r2SCAN run on InGaZnO₄ (amorphous), Zn atom (with a share of the trapped electrons; neighbours O at 1.98, 1.99 and 2.17 Å; nearest metal In at 2.57 Å; 1.68 Å from the defect) at an O vacancy (charge 0; the missing O was bonded to 3 In and 1 Zn; nearest metals In at 1.7 Å, Zn at 1.7 Å, In at 2.3 Å, In at 2.6 Å and Ga at 3.6 Å) (remark: such values missed their lab check; a learned potential made the glass) finished: ⁶⁷Zn quadrupole coupling C_Q (eQV_zz/h) = 23.2 MHz, EFG asymmetry parameter η = 0.15
HSE06 on r2SCAN geometries run on amorphous oxide with a metal composition of In:Ga:Zn = 1:2:1, Zn atom (bonded to 5 O at 1.94 to 2.35 Å), defect-free, quenched sample 3 (remark: such values missed their lab check; a learned potential made the glass) finished: ⁶⁷Zn quadrupole coupling C_Q (eQV_zz/h) = -18.4 MHz
LAK on r2SCAN geometries run on amorphous oxide with a metal composition of In:Ga:Zn = 5:1:6, Zn atom (bonded to 4 O; 3.89 Å from the defect) at an O vacancy (charge 0; the missing O was bonded to 4 In; nearest metals In at 1.5 Å, In at 2.1 Å, In at 2.2 Å, In at 2.6 Å and Zn at 3.7 Å) (remark: such values missed their lab check; a learned potential made the glass) finished: ⁶⁷Zn quadrupole coupling C_Q (eQV_zz/h) = 13.3 MHz
HSE06 on r2SCAN geometries run on amorphous In-Zn mixed oxide with a molar In-to-Zn ratio of 1:3, Zn atom (neighbours O at 1.90, 1.95, 2.03 and 2.13 Å; nearest metal Zn at 2.71 Å; 2.55 Å from the defect) at interstitial H (charge +1; as a hydroxyl; nearest metals Zn at 2.5 Å, Zn at 2.5 Å, Zn at 2.6 Å, Zn at 2.6 Å and Zn at 2.6 Å) (remark: such values missed their lab check; a learned potential made the glass; includes a lasting rearrangement of the glass) finished: ⁶⁷Zn quadrupole coupling C_Q (eQV_zz/h) = -28.1 MHz, EFG asymmetry parameter η = 0.83
r2SCAN run on amorphous In-Zn mixed oxide with a molar In-to-Zn ratio of 1:5, Zn atom (with a share of the trapped electrons; neighbours O at 1.97, 1.99 and 2.00 Å; nearest metal Zn at 2.61 Å; 2.11 Å from the defect) at an O vacancy (charge 0; the missing O was bonded to 4 Zn; nearest metals Zn at 1.4 Å, Zn at 1.7 Å, Zn at 2.1 Å, Zn at 2.5 Å and Zn at 3.6 Å) (remark: such values missed their lab check; a learned potential made the glass) finished: ⁶⁷Zn quadrupole coupling C_Q (eQV_zz/h) = 9.3 MHz, EFG asymmetry parameter η = 0.65
r2SCAN run on amorphous In-Ga-Zn oxide (In:Ga:Zn = 1:1:4), Zn atom (bonded to 4 O; 2.20 Å from the defect) at interstitial H (charge -1; as a hydroxyl; nearest metals Zn at 2.2 Å, Zn at 2.3 Å, In at 2.5 Å, Zn at 2.7 Å and Zn at 2.9 Å) (remark: such values missed their lab check; a learned potential made the glass; metals trap two of the electrons, and in HSE06 such forms are almost never as stable as charge +1; includes a lasting rearrangement of the glass) finished: ⁶⁷Zn quadrupole coupling C_Q (eQV_zz/h) = -22.4 MHz, EFG asymmetry parameter η = 0.45